Simulation summary

According to DD-PBE0 on HSE06 geometries, F_O-V_O in o-HfO2 (space group Pca2_1) (charge 0, spin 1/2, on the O site with 3 Hf at a mean 2.10 Å and the O site with 4 Hf at a mean 2.18 Å, about C1 symmetry, nucleus: Hf with 7 O at 2.04 to 2.27 Å, 3.49 Å from the atom with the most spin) (remark: the electron may be partly the host's own) has an atomic spin population (Voronoi partitioning) of 0.007 electrons.
At the HSE06 on r2SCAN geometries level, an O atom (bonded to 2 In and 2 Zn; 3.92 Å from the defect) at an O vacancy with one H 3.1 Å away (charge -1; as H on metal; the missing O was bonded to 2 Ga and 1 Zn; the metals nearest to the vacant site are In at 1.8 Å, Zn at 2.1 Å, Ga at 2.7 Å, In at 3.0 Å and Ga at 3.1 Å) in a-InGaZnO (In:Ga:Zn = 1:1:2) (remark: such values missed their lab check; a learned potential made the glass; it may ionize in a larger cell; metals trap two of the electrons, and in HSE06 such forms are almost never as stable as charge +1) shows a ¹⁷O NMR quadrupolar coupling parameter C_Q of 1.04 MHz.
According to ωB97M-V/SMD//B3LYP-D4, acid hydrolysis of the Si–Ge bond in the SiGe cluster model Si(OH)3-GeH3 by aqueous H3O⁺ (3 extra explicit H2O, [etchant] = 1 M, associative pathway) (remark: this method missed its lab check; probably too high, as the hydronium must stay beside the bond) has a relative Gibbs energy of the pre-reactive complex (25 °C, separated reactants as zero) of 30.2 kJ/mol, a Gibbs free energy change at 25 °C from the separated reactants to transition state 1 (Si-O bond-forming step) of 80.1 kJ/mol, a relative Gibbs energy of intermediate 1 (adduct, 25 °C, separated reactants = 0) of 78.7 kJ/mol, a ΔG(separated reactants → TS2) for Si–Ge bond cleavage with transfer of hydrogen at 25 °C of 124.5 kJ/mol, a second-intermediate free energy referenced to the free reactants (bond broken, entering group bonded to the centre, 25 °C) of 109.6 kJ/mol and a Gibbs energy ΔG of the post-reactive complex relative to the reactants at infinite separation (25 °C) of -52.3 kJ/mol.
According to PBEsol ΔSCF on r2SCAN+rVV10 geometries, a C atom (bonded to 2 H and 2 C; one of 3 alike) of intact adsorbed Y(EtCp)3 on hydroxylated α-cristobalite SiO2(101) (single silanols, 4.9 OH/nm²) (0.61 nm⁻² coverage) (remark: its lab check passed, but had no case like this) has a BE(C 1s) relative to E_vac of the surface prior to adsorption (single-line experimental calibration) of 290.04 eV.